When neutral Cd<sub>i</sub> in cadmium oxide (F-43m, No. 216) (32-atom supercell) is calculated with DFT-PBEsol, the largest atomic shift in the host crystal is 1.459 Å.

We ran DFT-PBEsol on neutral N<sub>i</sub> in Zr<sub>3</sub>CN<sub>2</sub> (P-3m1, No. 164) (24-atom supercell) and found that its largest atomic shift in the host crystal is 0.176 Å.

We ran DFT (LDA) on neutral Li<sub>i</sub> in Sc<sub>2</sub>GaAlO<sub>6</sub> (R3, No. 146) (40-atom supercell) and found that its largest atomic shift in the host crystal is 0.240 Å.

We ran DFT-PBEsol on neutral H<sub>i</sub> in Pb<sub>2</sub>SnSe<sub>3</sub> (P2/m, No. 10) (24-atom supercell) and found that its largest atomic shift in the host crystal is 0.322 Å.

When a neutral Sb interstitial in Ge2SbAsTe5 (P3m1) (36-atom cell) is calculated with rev-vdW-DF2, the largest atomic shift in the host crystal is 2.719 Å.

When neutral H<sub>i</sub> in Ti<sub>8</sub>C<sub>5</sub> (R-3m, No. 166) (26-atom supercell) is calculated with DFT-PBE, the largest atomic shift in the host crystal is 0.017 Å.

We ran DFT-PBEsol on neutral O<sub>i</sub> in B1 zirconium nitride (32-atom supercell) and found that its largest atomic shift in the host crystal is 0.276 Å.

When neutral O<sub>i</sub> in YbMg<sub>2</sub>Bi<sub>2</sub> (P-3m1, No. 164) (biaxially strained by -1.2% in the (0001) plane, cell of 30 atoms) is calculated with DFT-PBE, the largest atomic shift in the host crystal is 0.794 Å.

We ran DFT-PBE on neutral O<sub>i</sub> in Ba<sub>2</sub>PbTiO<sub>6</sub> (Cm, No. 8) (30-atom supercell) and found that its largest atomic shift in the host crystal is 0.835 Å.

When neutral Vac<sub>O</sub> (3-fold site) in M'-yttrium tantalate (P2/c, No. 13) (24-atom supercell) is calculated with DFT-PBE, the largest atomic shift in the host crystal is 0.211 Å.

We ran DFT-PBE on neutral Cu<sub>i</sub> in grattarolaite (Fe<sub>3</sub>PO<sub>7</sub>) (33-atom supercell) (remark: not the ground state) and found that its largest atomic shift in the host crystal is 0.206 Å.

We ran PBE+D3(BJ) on a neutral O interstitial in trigonal Te (P3221) (27-atom cell) and found that its largest atomic shift in the host crystal is 0.417 Å.

We ran DFT-PBEsol on neutral B<sub>i</sub> in β-W-type Nb<sub>3</sub>In (32-atom supercell) and found that its largest atomic shift in the host crystal is 0.280 Å.

We ran DFT-PBE on neutral Vac<sub>O</sub> (site 4 of 4) in HfWO<sub>5</sub> (Pmma, No. 51) (28-atom supercell) and found that its largest atomic shift in the host crystal is 0.144 Å.

We ran DFT-PBE on neutral Vac<sub>O</sub> (site 1 of 3) in β-lithium phosphate (Pmn2<sub>1</sub>, No. 31) (32-atom supercell) and found that its largest atomic shift in the host crystal is 0.169 Å.

When a neutral O interstitial in PbCdSSe (R3m) (28-atom cell) is calculated with rVV10, the largest atomic shift in the host crystal is 0.647 Å.

We ran DFT-PBEsol on a neutral B interstitial in MoPt2Si3 (Pmc21) (24-atom cell) and found that its largest atomic shift in the host crystal is 0.401 Å.

We ran DFT-PBE on a neutral Cu interstitial in zinc-blende InAs (F-43m) (32-atom cell) and found that its largest atomic shift in the host crystal is 0.097 Å.

When neutral H<sub>i</sub> in TiNbAl<sub>6</sub> (C2/m, No. 12) (24-atom supercell) is calculated with DFT (LDA), the largest atomic shift in the host crystal is 0.083 Å.

When a neutral H interstitial in zinc-blende InSb (F-43m) (32-atom cell) is calculated with DFT (LDA), the largest atomic shift in the host crystal is 0.520 Å.

We ran DFT-PBEsol on neutral Sn<sub>i</sub> in Cs<sub>2</sub>SnBrI<sub>5</sub> (I4mm, No. 107) (36-atom supercell) and found that its largest atomic shift in the host crystal is 0.803 Å.

When neutral Li<sub>i</sub> in NaLiNb<sub>2</sub>O<sub>6</sub> (R3, No. 146) (40-atom supercell) is calculated with DFT-PBE, the largest atomic shift in the host crystal is 0.453 Å.

We ran DFT (r2SCAN) on neutral Ga<sub>i</sub> in Ga<sub>3</sub>AsN<sub>2</sub> (Cmc2<sub>1</sub>, No. 36) (36-atom supercell) and found that its largest atomic shift in the host crystal is 0.640 Å.

When a neutral Li interstitial in ZnO (F-43m) (32-atom cell) is calculated with DFT-PBEsol, the largest atomic shift in the host crystal is 0.144 Å.

We ran DFT (r2SCAN) on neutral O<sub>i</sub> in ThGeSe (I4/mmm, No. 139) (30-atom supercell) and found that its largest atomic shift in the host crystal is 0.686 Å.

When a neutral Li interstitial in Ba4Ti2PtO10 (Cmce) (34-atom cell) is calculated with DFT-PBE, the largest atomic shift in the host crystal is 0.551 Å.

When neutral Mg<sub>i</sub> in MgZn<sub>2</sub>S<sub>2</sub>Se (P3m1, No. 156) (+1.5% biaxial strain in the (0001) plane of the ordered structure, 24-atom supercell) is calculated with DFT-PBE, the largest atomic shift in the host crystal is 2.504 Å.

When neutral O<sub>i</sub> in InAl<sub>5</sub>As<sub>6</sub> (Cm, No. 8) (36-atom supercell) is calculated with DFT-PBEsol, the largest atomic shift in the host crystal is 0.563 Å.

When a neutral Si interstitial in HfTi3Si4 (Pm) (32-atom cell) is calculated with DFT-PBEsol, the largest atomic shift in the host crystal is 0.312 Å.

We ran DFT (r2SCAN) on neutral O<sub>i</sub> in magnesium phosphide (P-3m1, No. 164) (30-atom supercell) and found that its largest atomic shift in the host crystal is 0.579 Å.

We ran DFT-PBEsol on neutral H<sub>i</sub> in TiVO<sub>4</sub> (P-42<sub>1</sub>m, No. 113) (24-atom supercell) and found that its largest atomic shift in the host crystal is 0.269 Å.

When neutral O<sub>i</sub> in Ta<sub>3</sub>SbO<sub>10</sub> (Pm, No. 6) (28-atom supercell) is calculated with DFT-PBEsol, the largest atomic shift in the host crystal is 0.706 Å.